Calculations on the reaction AlI* + F* + HI(g) → AlI2* + HF(g) at a top Al atom (originally bonded to 3 O and 3 F) on fluorine-passivated α-Al2O3(0001) with 15.3 fluorine atoms per nm² (1.37 nm² cell) with rev-vdW-DF2//r²SCAN+rVV10 (remark: not checked against measurements) yield an energy of reaction for ligand uptake of 1.61 eV.